With HSE06, we obtain for ScPtPd2 (P4/mmm) (at 5 GPa) a computed bandgap of 0.00 eV.

With PBEsol, we obtain for PbSi₃ (P-4m2, no. 115) (remark: doubtful; metallic, and in good metals electrons carry most of the heat; the lattice part leaves out scattering by electrons, so may be too high) a κ_ph ∥ c at 300 K of 22.86 W/m-K.